Simulation summary

With r²SCAN+rVV10//rev-vdW-DF2, we obtain for atomic H adlayer on Si-terminated tetragonal WSi2(112) (1.24 nm² cell) (remark: not checked against measurements; lies above a mixture of thinner and denser layers in rev-vdW-DF2) an integral formation energy per adsorbate at 14.5 nm⁻², referred to gaseous H2 of -0.26 eV.
Calculations on an adlayer of SiCl on Si-terminated ZrSi2(021) (axes c < a < b) (0.92 nm² cell) with r²SCAN+rVV10//rev-vdW-DF2 (remark: not checked against measurements) yield an adlayer energy of formation normalized per adsorbate, 8.7 adsorbates per nm², reference gases SiH4, HCl and H2 of -1.12 eV and an adlayer energy of formation normalized per adsorbate, 9.8 adsorbates per nm², reference gases SiH4, HCl and H2 of -1.03 eV.
Calculations on a layer of SiH3 adsorbed on the scandium/silicon-terminated (010) facet of ScSi (indexed with c < a < b) (1.16 nm² cell) with r²SCAN+rVV10//rev-vdW-DF2 (remark: not checked against measurements) yield an adsorbate formation energy averaged over the layer, 6.0 nm⁻², with chemical potentials set by SiH4(g) and H2(g) of -0.70 eV, an adsorbate formation energy averaged over the layer, 6.9 nm⁻², with chemical potentials set by SiH4(g) and H2(g) of -0.55 eV and an adsorbate formation energy averaged over the layer, 7.7 nm⁻², with chemical potentials set by SiH4(g) and H2(g) of -0.47 eV.
Calculations on an adlayer of acac on Si-terminated CoSi2(111) (1.49 nm² cell, acac: acetylacetonate) with optB88-vdW//rev-vdW-DF2 (remark: not checked against measurements) yield an adlayer energy of formation normalized per adsorbate, 0.7 adsorbates per nm², reference gases CH4, H2O and H2 of 4.03 eV, an adlayer energy of formation normalized per adsorbate, 1.3 adsorbates per nm², reference gases CH4, H2O and H2 of 4.02 eV, an adlayer energy of formation normalized per adsorbate, 2.0 adsorbates per nm², reference gases CH4, H2O and H2 of 4.04 eV, an adlayer energy of formation normalized per adsorbate, 2.7 adsorbates per nm², reference gases CH4, H2O and H2 of 3.99 eV and an adlayer energy of formation normalized per adsorbate, 3.4 adsorbates per nm², reference gases CH4, H2O and H2 of 4.22 eV.
Calculations on an adlayer of dmpd on Ru(0001) (1.59 nm² cell, dmpd: 2,4-dimethylpentadienyl) with rev-vdW-DF2 (remark: not checked against measurements; lies above a mixture of thinner and denser layers in rev-vdW-DF2) yield an adsorbate formation energy averaged over the layer, 3.1 nm⁻², with chemical potentials set by CH4(g) and H2(g) of 5.39 eV.
With optB88-vdW//rev-vdW-DF2, we obtain for an adlayer of atomic O on Al-terminated γ-TiAl(110) (1.37 nm² cell) (remark: not checked against measurements) an integral formation energy per adsorbate at 0.7 nm⁻², referred to gaseous O2 of -4.62 eV.
Calculations on an adlayer of atomic F on Rh(111) (1.01 nm² cell) with RPBE//rev-vdW-DF2 (remark: the surface itself rearranges) yield an integral formation energy per adsorbate at 17.9 nm⁻², referred to gaseous F2 of -1.34 eV.
Calculations on atomic I adsorbed on Ru/Si-terminated RuSi(110) (CsCl structure) (0.97 nm² cell) with r²SCAN+rVV10//rev-vdW-DF2 (remark: not checked against measurements) yield an integral formation energy per adsorbate at 7.2 nm⁻², referred to gaseous I2 of -1.27 eV and an integral formation energy per adsorbate at 8.2 nm⁻², referred to gaseous I2 of -1.12 eV.
Calculations on CHC-covered Si-terminated Mo5Si3(110) (1.01 nm² cell) with RPBE//rev-vdW-DF2 (remark: not checked against measurements; the surface itself rearranges; at best metastable in rev-vdW-DF2; a forced packing, past saturation) yield an adsorbate formation energy averaged over the layer, 12.9 nm⁻², with chemical potentials set by CH4(g) and H2(g) of 4.78 eV.
Calculations on CH3CH(CH3)O/TiN(100), N/Ti-terminated surface (1.07 nm² cell) with rev-vdW-DF2 (remark: not checked against measurements; lies above a mixture of thinner and denser layers in rev-vdW-DF2) yield an adlayer energy of formation normalized per adsorbate, 1.9 adsorbates per nm², reference gases CH4, H2O and H2 of 0.78 eV and an adlayer energy of formation normalized per adsorbate, 2.8 adsorbates per nm², reference gases CH4, H2O and H2 of 0.74 eV.
With RPBE//rev-vdW-DF2, we obtain for an adlayer of atomic Si on Si-terminated TaSi2(10-12) (1.53 nm² cell) (remark: not checked against measurements; the surface itself rearranges) an adsorbate formation energy averaged over the layer, 11.8 nm⁻², with chemical potentials set by SiH4(g) and H2(g) of 0.04 eV.
Calculations on an adlayer of CN on Ni/Si-terminated NiSi(010) (axes b < a < c) (1.16 nm² cell) with optB88-vdW//rev-vdW-DF2 (remark: not checked against measurements; the surface itself rearranges) yield an adlayer energy of formation normalized per adsorbate, 3.5 adsorbates per nm², reference gases CH4, NH3 and H2 of 1.95 eV.
Calculations on I adatom overlayer on Ni(111) (0.85 nm² cell) with r²SCAN+rVV10//rev-vdW-DF2 (remark: not checked against measurements) yield an integral formation energy per adsorbate at 1.2 nm⁻², referred to gaseous I2 of -2.36 eV, an integral formation energy per adsorbate at 2.4 nm⁻², referred to gaseous I2 of -2.38 eV, an integral formation energy per adsorbate at 3.5 nm⁻², referred to gaseous I2 of -2.39 eV, an integral formation energy per adsorbate at 4.7 nm⁻², referred to gaseous I2 of -2.40 eV, an integral formation energy per adsorbate at 5.9 nm⁻², referred to gaseous I2 of -2.15 eV and an integral formation energy per adsorbate at 7.1 nm⁻², referred to gaseous I2 of -1.90 eV.
Calculations on SiH3* on Si-terminated tetragonal MoSi2(112) (1.24 nm² cell) with r²SCAN+rVV10//rev-vdW-DF2 (remark: not checked against measurements) yield an adsorbate formation energy averaged over the layer, 7.3 nm⁻², with chemical potentials set by SiH4(g) and H2(g) of -0.46 eV and an adsorbate formation energy averaged over the layer, 9.7 nm⁻², with chemical potentials set by SiH4(g) and H2(g) of -0.22 eV.
Calculations on an adlayer of Al(CH3) on Cu(111) (0.9 nm² cell) with optB88-vdW//rev-vdW-DF2 (remark: not checked against measurements; lies above a mixture of thinner and denser layers in rev-vdW-DF2) yield a mean energy of formation per adsorbate from Al(s), CH4(g) and H2(g) at 3.3 per nm² of -0.23 eV and a mean energy of formation per adsorbate from Al(s), CH4(g) and H2(g) at 11.1 per nm² of 0.34 eV.
With rev-vdW-DF2, we obtain for Br adatom overlayer on Mo(110) (1.12 nm² cell) an integral formation energy per adsorbate at 0.9 nm⁻², referred to gaseous Br2 of -2.81 eV, an integral formation energy per adsorbate at 1.8 nm⁻², referred to gaseous Br2 of -2.84 eV, an integral formation energy per adsorbate at 3.6 nm⁻², referred to gaseous Br2 of -2.85 eV, an integral formation energy per adsorbate at 5.3 nm⁻², referred to gaseous Br2 of -2.78 eV, an integral formation energy per adsorbate at 6.2 nm⁻², referred to gaseous Br2 of -2.70 eV and an integral formation energy per adsorbate at 7.1 nm⁻², referred to gaseous Br2 of -2.67 eV.
Calculations on an adlayer of atomic N on Si-terminated MnP-type RhSi(011) (axes b < a < c) (1.58 nm² cell) with RPBE//rev-vdW-DF2 (remark: not checked against measurements; the surface itself rearranges; lies above a mixture of thinner and denser layers in rev-vdW-DF2) yield an integral formation energy per adsorbate at 2.5 nm⁻², referred to gaseous N2 of 1.02 eV and an integral formation energy per adsorbate at 5.1 nm⁻², referred to gaseous N2 of 0.99 eV.
Calculations on an adlayer of CH3O on Si-terminated IrSi(011) (axes b < a < c) (1.57 nm² cell) with rev-vdW-DF2 (remark: not checked against measurements; the surface itself rearranges) yield an adlayer energy of formation normalized per adsorbate, 6.4 adsorbates per nm², reference gases CH4, H2O and H2 of 0.03 eV, an adlayer energy of formation normalized per adsorbate, 7.6 adsorbates per nm², reference gases CH4, H2O and H2 of 0.22 eV, an adlayer energy of formation normalized per adsorbate, 8.9 adsorbates per nm², reference gases CH4, H2O and H2 of 0.37 eV and an adlayer energy of formation normalized per adsorbate, 10.2 adsorbates per nm², reference gases CH4, H2O and H2 of 0.52 eV.
Calculations on atomic bromine adsorbed as a layer on Al-terminated Al3Ta(110) (1.4 nm² cell) with optB88-vdW//rev-vdW-DF2 (remark: not checked against measurements) yield an integral formation energy per adsorbate at 0.7 nm⁻², referred to gaseous Br2 of -2.21 eV, an integral formation energy per adsorbate at 2.9 nm⁻², referred to gaseous Br2 of -2.13 eV and an integral formation energy per adsorbate at 4.3 nm⁻², referred to gaseous Br2 of -2.08 eV.
With rev-vdW-DF2, we obtain for Pt(111) slab with a CN adsorbate layer (1.29 nm² cell) an adlayer energy of formation normalized per adsorbate, 0.8 adsorbates per nm², reference gases CH4, NH3 and H2 of 2.64 eV, an adlayer energy of formation normalized per adsorbate, 3.1 adsorbates per nm², reference gases CH4, NH3 and H2 of 2.75 eV, an adlayer energy of formation normalized per adsorbate, 4.7 adsorbates per nm², reference gases CH4, NH3 and H2 of 2.84 eV, an adlayer energy of formation normalized per adsorbate, 6.2 adsorbates per nm², reference gases CH4, NH3 and H2 of 2.91 eV, an adlayer energy of formation normalized per adsorbate, 7.8 adsorbates per nm², reference gases CH4, NH3 and H2 of 3.01 eV and an adlayer energy of formation normalized per adsorbate, 9.3 adsorbates per nm², reference gases CH4, NH3 and H2 of 3.11 eV.
With r²SCAN+rVV10//rev-vdW-DF2, we obtain for an adlayer of atomic Si on Si-terminated TiSi(210) (axes b < c < a) (0.97 nm² cell) (remark: not checked against measurements) an adsorbate formation energy averaged over the layer, 1.0 nm⁻², with chemical potentials set by SiH4(g) and H2(g) of 0.13 eV, an adsorbate formation energy averaged over the layer, 14.4 nm⁻², with chemical potentials set by SiH4(g) and H2(g) of -0.19 eV, an adsorbate formation energy averaged over the layer, 15.4 nm⁻², with chemical potentials set by SiH4(g) and H2(g) of -0.15 eV and an adsorbate formation energy averaged over the layer, 16.4 nm⁻², with chemical potentials set by SiH4(g) and H2(g) of -0.09 eV.
With r²SCAN+rVV10//rev-vdW-DF2, we obtain for CH-covered Al-terminated Al3Ti(110) (1.4 nm² cell) (remark: not checked against measurements) an adsorbate formation energy averaged over the layer, 0.7 nm⁻², with chemical potentials set by CH4(g) and H2(g) of 1.39 eV, an adsorbate formation energy averaged over the layer, 2.1 nm⁻², with chemical potentials set by CH4(g) and H2(g) of 1.40 eV, an adsorbate formation energy averaged over the layer, 4.3 nm⁻², with chemical potentials set by CH4(g) and H2(g) of 1.45 eV and an adsorbate formation energy averaged over the layer, 6.4 nm⁻², with chemical potentials set by CH4(g) and H2(g) of 1.50 eV.
Calculations on an adlayer of CH on Si-terminated TiSi2(111) in the C54 phase (1.36 nm² cell) with r²SCAN+rVV10//rev-vdW-DF2 (remark: not checked against measurements; the surface itself rearranges; may be too high, as it was run without spin) yield an adsorbate formation energy averaged over the layer, 5.1 nm⁻², with chemical potentials set by CH4(g) and H2(g) of 1.22 eV, an adsorbate formation energy averaged over the layer, 8.8 nm⁻², with chemical potentials set by CH4(g) and H2(g) of 1.37 eV, an adsorbate formation energy averaged over the layer, 11.0 nm⁻², with chemical potentials set by CH4(g) and H2(g) of 1.47 eV and an adsorbate formation energy averaged over the layer, 11.7 nm⁻², with chemical potentials set by CH4(g) and H2(g) of 1.60 eV.
Calculations on N(CH3)2-covered Si-terminated Mo3Si(110) (1.35 nm² cell) with optB88-vdW//rev-vdW-DF2 (remark: not checked against measurements; a forced packing, past saturation) yield an adlayer energy of formation normalized per adsorbate, 6.7 adsorbates per nm², reference gases CH4, NH3 and H2 of 1.89 eV and an adlayer energy of formation normalized per adsorbate, 7.4 adsorbates per nm², reference gases CH4, NH3 and H2 of 2.26 eV.
With rev-vdW-DF2, we obtain for an adlayer of OH on Si-terminated NbSi2(10-12) (1.53 nm² cell) (remark: not checked against measurements) an adsorbate formation energy averaged over the layer, 0.7 nm⁻², with chemical potentials set by H2O(g) and H2(g) of -1.25 eV, an adsorbate formation energy averaged over the layer, 2.0 nm⁻², with chemical potentials set by H2O(g) and H2(g) of -1.25 eV and an adsorbate formation energy averaged over the layer, 3.9 nm⁻², with chemical potentials set by H2O(g) and H2(g) of -1.16 eV.
With optB88-vdW//rev-vdW-DF2, we obtain for CH3O/HfN(100), Hf/N-terminated surface (1.03 nm² cell) (remark: not checked against measurements; lies above a mixture of thinner and denser layers in rev-vdW-DF2; the program warned about an electronic state) an adlayer energy of formation normalized per adsorbate, 2.9 adsorbates per nm², reference gases CH4, H2O and H2 of -1.01 eV, an adlayer energy of formation normalized per adsorbate, 3.9 adsorbates per nm², reference gases CH4, H2O and H2 of -1.01 eV and an adlayer energy of formation normalized per adsorbate, 5.8 adsorbates per nm², reference gases CH4, H2O and H2 of -1.04 eV.
Calculations on Ir(111) slab with a CH3C adsorbate layer (1.03 nm² cell) with RPBE//rev-vdW-DF2 yield an adsorbate formation energy averaged over the layer, 1.0 nm⁻², with chemical potentials set by CH4(g) and H2(g) of 1.35 eV, an adsorbate formation energy averaged over the layer, 2.9 nm⁻², with chemical potentials set by CH4(g) and H2(g) of 1.42 eV, an adsorbate formation energy averaged over the layer, 3.9 nm⁻², with chemical potentials set by CH4(g) and H2(g) of 1.47 eV, an adsorbate formation energy averaged over the layer, 4.8 nm⁻², with chemical potentials set by CH4(g) and H2(g) of 1.54 eV, an adsorbate formation energy averaged over the layer, 5.8 nm⁻², with chemical potentials set by CH4(g) and H2(g) of 1.60 eV and an adsorbate formation energy averaged over the layer, 6.8 nm⁻², with chemical potentials set by CH4(g) and H2(g) of 1.68 eV.
Calculations on an adlayer of atomic H on Al/Cu-terminated θ-CuAl2(101) (1.41 nm² cell) with rev-vdW-DF2 (remark: not checked against measurements) yield an integral formation energy per adsorbate at 0.7 nm⁻², referred to gaseous H2 of -0.25 eV, an integral formation energy per adsorbate at 4.3 nm⁻², referred to gaseous H2 of -0.26 eV, an integral formation energy per adsorbate at 6.4 nm⁻², referred to gaseous H2 of -0.17 eV and an integral formation energy per adsorbate at 21.3 nm⁻², referred to gaseous H2 of 0.00 eV.
Calculations on CHC/RhAl(110), Al/Rh-terminated surface (1.01 nm² cell) with rev-vdW-DF2 (remark: not checked against measurements; the surface itself rearranges; lies above a mixture of thinner and denser layers in rev-vdW-DF2) yield an adsorbate formation energy averaged over the layer, 9.9 nm⁻², with chemical potentials set by CH4(g) and H2(g) of 4.14 eV.
With r²SCAN+rVV10//rev-vdW-DF2, we obtain for an EtCp overlayer on the (0001) face of cobalt (0.85 nm² cell) (remark: not checked against measurements; its magnetic state may differ from rev-vdW-DF2's) an adsorbate formation energy averaged over the layer, 2.4 nm⁻², with chemical potentials set by CH4(g) and H2(g) of 6.44 eV, an adsorbate formation energy averaged over the layer, 3.5 nm⁻², with chemical potentials set by CH4(g) and H2(g) of 6.87 eV and an adsorbate formation energy averaged over the layer, 4.7 nm⁻², with chemical potentials set by CH4(g) and H2(g) of 7.41 eV.
Calculations on N(CH3)2/CoSi(100), Co/Si-terminated surface (1.17 nm² cell) with RPBE//rev-vdW-DF2 (remark: not checked against measurements) yield an adlayer energy of formation normalized per adsorbate, 6.0 adsorbates per nm², reference gases CH4, NH3 and H2 of 3.19 eV.
With r²SCAN+rVV10//rev-vdW-DF2, we obtain for SiH3-covered Si-terminated NiSi2(111) (1.15 nm² cell) (remark: not checked against measurements) an adsorbate formation energy averaged over the layer, 7.8 nm⁻², with chemical potentials set by SiH4(g) and H2(g) of -0.42 eV, an adsorbate formation energy averaged over the layer, 8.7 nm⁻², with chemical potentials set by SiH4(g) and H2(g) of -0.13 eV and an adsorbate formation energy averaged over the layer, 9.5 nm⁻², with chemical potentials set by SiH4(g) and H2(g) of 0.12 eV.